Computed values

| Formula | Symmetry | System | experiment | Method | Result |
|---|---|---|---|---|---|
| Li5VOF5 | P4/mmm | - | - | HSE06 | calculated smallest direct gap 3.87 eV; density 3.13 g/cc |
| Nb2ReTc | #225 | - | - | PBEsol with the coupling to phonons | electronic specific heat coefficient γ 3.08 mJ/(mol K²) |
| Ba2CaLaSb3 | #198 | temperature: 300 | - | Boltzmann equation in PET-MAD, on a structure that the potential relaxed and DFT didn't | Tr(κL)/3 at 300 K (BTE, ML interatomic potential) 0.57 W/m-K; MLIP-BTE lattice thermal conductivity κL in the best-conducting direction at 300 K 0.57 W/m-K; lowest directional lattice thermal conductivity at 300 K from the Boltzmann transport equation with a machine-learning interatomic potential 0.57 W/m-K; κL,max/κL,min at 300 K (MLIP, BTE) 1.00; orientation-averaged phonon thermal conductivity at 300 K excluding phonon-isotope scattering (BTE with MLIP force constants) 0.58 W/m-K; MLIP-BTE average phonon linewidth normalized by frequency at 300 K 2.7 % |
| AgO | #5 | - | AgO (P21/c): density 7.44 g/cm³ (298 K) | r2SCAN | density 7.73 g/cc; cohesive energy (E_coh) 2.97 eV per atom; density of states at the Fermi level 0.482 per eV per atom |